Task: estimate the PBEsol result for MgHfIrZn in F-43m (fixed MgTiIrZn cell).
Answer: electrical resistivity at 300 K 26.1 μΩ-cm

Q: What does rVV10 give for Ge4S5Se3 in Pm?
A: The volume per atom is 21.7 A^3/atom.

Q: What does HSE06 give for AgCu2SbSe4 in I-42m (remark: doubtful)?
A: The computed energy gap is 0.27 eV.

Q: What does r2SCAN give for Cd4MnSe2Te3 in Imm2 (remark: not the ground state)?
A: The volume per atom is 31.9 A^3/atom.

Q: What does PBEsol give for MgSeO4 (magnesium selenate) in I-4 (ε_biax = -1.5% in the (001) plane)?
A: The volume per atom is 18.5 A^3/atom.

Task: estimate the HSE06 result for NaGeO6I in P312 (-1% biaxial strain in the (0001) plane).
Answer: volume per atom 12.5 A^3/atom

Task: estimate the RPA@r²SCAN result for PtAlSn in F-43m.
Answer: heat of formation -0.71 eV/atom

Task: estimate the r²SCAN+rVV10 result for GeBi4Te7 in P-3m1 (ε_biax = -2% in the (0001) plane).
Answer: E(ε) − E(0) 6.322 meV atom⁻¹ and average in-plane stress (σxx + σyy)/2 (tensile > 0) -1.543 GPa

Q: What does HSE06 give for full-Heusler YPd2Sn?
A: The N(E) within ~0.2 eV of EF is 0.390 states/eV per atom and the mean Fermi velocity ⟨vF⟩ is 6.505 10⁵ m/s.

Q: What does PBEsol give for hexagonal tricobalt nitride (-0.75% [0001] uniaxial strain)?
A: The lowest optical phonon frequency at Γ (imaginary shown as negative) is 151.4 cm^-1.

Task: estimate the r2SCAN result for Ta2W2Mo in I4mm (uniaxially strained by +3% along [100], zero transverse strain).
Answer: lowest optical phonon frequency at Γ (imaginary shown as negative) 89.34 cm^-1

Task: estimate the PET-OMAD-S (machine-learned potential) result for TiAu2Al in Fm-3m.
Answer: volume per atom 16.2 A^3/atom

Task: estimate the HSE06 result for ordered V2In0.5Ga0.5C in P-6m2.
Answer: N(E) within ~0.2 eV of EF 0.435 states/eV per atom

Task: estimate the PBEsol result for K2MgCdAs2 in P-4m2.
Answer: computed direct band gap 0.569 eV

Task: estimate the HSE06 result for PtZn2 in P-3m1.
Answer: volume per atom 14.9 A^3/atom

Q: What does optB86b-vdW give for BaWP3 in C2/m (remark: doubtful: it includes the strain energy of another functional's geometry)?
A: The heat of formation is -0.38 eV/atom.

Q: What does HSE03 give for Ge3Pb3C2 in R3m?
A: The volume per atom is 21.6 A^3/atom.

Task: estimate the HSE06+BSE result for ordered Ga0.5Al0.5N in P4/nmm (external pressure of 10 GPa).
Answer: real part of the complex refractive index at 589 nm with excitonic effects 2.390

Task: estimate the r2SCAN result for BaSeBr in Immm (-3% [010] uniaxial strain) (remark: without LO-TO splitting).
Answer: highest optical phonon frequency at Γ 272 cm^-1

Q: What does r2SCAN give for ordered BaGa0.5Al0.5 in R3m?
A: The volume per atom is 40.6 A^3/atom.

Q: What does PBEsol give for K2PbSnCl6 in R3?
A: The Debye characteristic temperature from elastic data is 137.6 K.

Q: What does GFN1-xTB (tight binding) give for Ga2AlBAs4 in R3m?
A: The elastic stiffness constant C44 is 28.35 GPa, the Poisson's ratio (Voigt–Reuss–Hill average) is 0.315, the hardness (Vickers, empirical estimate) is 4.819 GPa, the isotropic aggregate VP is 4.960 km/s, the polycrystalline shear wave velocity is 2.580 km/s and the Debye characteristic temperature from elastic data is 313.3 K.

Q: What does PET-MAD-S 1.6 (machine-learned potential) give for CuLuSe2 in P3m1?
A: The lowest optical phonon frequency at Γ (imaginary shown as negative) is 43.63 cm^-1.

Task: estimate the PET-MAD-S 1.6 (machine-learned potential) result for FrTlIBr in P2/m (remark: doubtful: it relaxed to a cell whose proportions differ from the given one's by over 8%).
Answer: heat of formation -1.41 eV/atom

Q: What does AM05 give for Ti2TaCN2 in Imm2?
A: The computed energy gap is 0.00 eV.

Task: estimate the r²SCAN+D4 result for ordered GaP0.75As0.25 in P3m1 (+1% biaxial strain parallel to (11-20), zero out-of-plane strain).
Answer: computed direct band gap 1.343 eV

Task: estimate the WC result for Be3ZnTe4 in P-43m.
Answer: volume per atom 23.5 A^3/atom

Task: estimate the DD-RSH-CAM result for CdZn2PBr3 in Pm.
Answer: computed energy gap 3.43 eV

Task: estimate the HSE06 result for LaHg3Al in I4mm (+1% biaxial strain parallel to (001), zero out-of-plane strain).
Answer: N(E) within ~0.2 eV of EF 0.341 states/eV per atom

Task: estimate the r2SCAN result for alpha-quartz germanium dioxide in P3_121 (+1.6% [1-100] uniaxial strain).
Answer: E(ε) − E(0) 0.540 meV atom⁻¹ and axial stress under uniaxial loading (tensile positive) 0.802 GPa

Q: What does SCAN+rVV10 give for CsNbBr6 in R-3m?
A: The heat of formation is -1.46 eV/atom.

Task: estimate the HSE06 result for Rh2Sn3Pb in Fmm2 (at 12 GPa).
Answer: lowest optical phonon frequency at Γ (imaginary shown as negative) 97.81 cm^-1